Task: estimate the DFT (LDA) result for CdMg2Se3 (space group Cc) (remark: doubtful: it includes the strain energy of another functional's geometry).
Answer: formation enthalpy -1.0 eV atom⁻¹

Q: What does DFT-PBEsol give for the (110) surface plane of ZnScMg2 (space group P4mm) (film thickness 4.4 Å)?
A: The DOS within ~0.2 eV of EF is 0.881 states/eV per atom.

Q: What does hybrid DFT (HSE06) give for a neutral Ga-on-As antisite in Pt5GaAs (space group P4/mmm) (28-atom cell)?
A: The DOS within ~0.4 eV of EF is 0.263 states/eV per atom.

Task: estimate the v2-sregTM result for a Sn dopant on a Ga site in GaTi4GeN2 (space group P-6m2) (sublattice concentration 1/4).
Answer: DOS within ~0.4 eV of EF 0.504 states/eV per atom

Q: What does hybrid DFT (HSE06) give for the (11-20) surface of MgCuAs (space group P3m1) (8.2 Å film)?
A: The IP is 4.3 eV.

Q: What does DFT (r2SCAN) give for GaAlIn10P12 (space group Cm)?
A: The hole effective mass mh* harmonically averaged over directions is 0.202 m₀ and the energy relative to the composition-weighted average of In5AlP6 and In5GaP6 in their Pm forms is 0.150 meV atom⁻¹.

Task: estimate the DFT-PBEsol result for the (110) surface plane of PtFeTi2 (space group P4/mmm) (film thickness 6.0 Å).
Answer: E_surf 2.3 J m⁻²

Q: What does DFT (r2SCAN) give for Mo substituting for Ti in TiRu2Ni2Al3 (space group Cm) (1 in 4)?
A: The substitutional energy is 2.3 eV.

Task: estimate the hybrid DFT (HSE06) result for AlAu2Ti (space group Fm-3m).
Answer: calculated E_gap 0.0 eV

Task: estimate the MACE-MPA-0 (machine-learned potential) result for Cd substituting for In in Y6RuIn2 (space group P31m) (1 in 6).
Answer: substitutional energy 0.5 eV

Task: estimate the DFT (r2SCAN) result for Pb substituting for Al in TiAuAl (space group F-43m) (1 in 8).
Answer: calculated largest gap near EF 0.783 eV and calculated energy gap between occupied and unoccupied states 0.000 eV

Task: estimate the PET-OMat-S (machine-learned potential) result for Al6NbTi (space group C2/m).
Answer: K0 115 GPa

Task: estimate the DFT-PBEsol result for a neutral Sc-on-Sn antisite (site 2 of 2) in Sn2AgScSe4 (space group P2/m) (32-atom supercell, referenced to the pure elements).
Answer: E_form -2.5 eV

Task: estimate the DFT-PBEsol result for the (11-20) surface plane of MoW2N3 (space group P-6m2) (film thickness 8.5 Å).
Answer: DOS within ~0.2 eV of EF 0.531 states/eV per atom

Q: What does HISS give for the (110) surface plane of ZnMgS2 (space group I-42d) (film thickness 9.8 Å)?
A: The calculated direct gap Eg,dir is 4.528 eV.

Q: What does TASK give for Sr5Ge3 (space group I4/mcm)?
A: The DOS within ~0.4 eV of EF is 0.240 states/eV per atom.

Q: What does hybrid DFT (HSE06) give for a neutral Ir vacancy in Sc2IrCu (space group P4/mmm) (32-atom cell)?
A: The DOS within ~0.4 eV of EF is 0.483 states/eV per atom.

Q: What does SG4 give for Sn3Ge3Si8 (space group P1)?
A: The DOS within ~0.4 eV of EF is 0.081 states/eV per atom.

Task: estimate the DFT-PBEsol result for the (001) surface plane of Ru2Si (space group C2/m) (film thickness 5.4 Å).
Answer: E_surf 2.9 J m⁻²

Task: estimate the hybrid DFT (HSE06) result for a Fe dopant on a Co site in Ga9Co2Sr (space group P6/mmm) (sublattice concentration 1/4).
Answer: DOS within ~0.4 eV of EF 0.178 states/eV per atom

Q: What does WC give for the (10-11) surface plane of Cu2Ni2Ru (space group R-3m) (film thickness 8.8 Å)?
A: The WF is 4.6 eV.

Task: estimate the LDA+U result for V2Sr2O7 (space group C2/m).
Answer: hole effective mass mh* harmonically averaged over directions 2.815 m₀

Task: estimate the r2SCAN+rVV10 result for Rh4Ag5 (space group I4/mmm).
Answer: DOS within ~0.4 eV of EF 1.174 states/eV per atom

Task: estimate the DFT-PBEsol result for SnZnCs2Te4 (space group I-42m).
Answer: effective mass of electrons 0.36 m₀